Calculations on In2SeS [R3m] with DFT (LDA) yield a calculated widest gap in the density of states around E_F of 0.397 eV and a calculated E_LUMO − E_HOMO of 0.397 eV. Calculations on ordered SnS0.5Se1.5 [P-3m1] with HSE03 yield a calculated widest gap in the density of states around E_F of 1.171 eV and a calculated E_LUMO − E_HOMO of 1.171 eV. With DFT-HSE06, we obtain for the (11-20) surface of MgPbO3 [R3c] (8.1 Å film) an ionization energy of 7.9 eV. With rev-vdW-DF2, we obtain for a two-dimensional crystal of BiSbSeTe2 [Pm] (1 ML) a m_e* of 0.11 mₑ.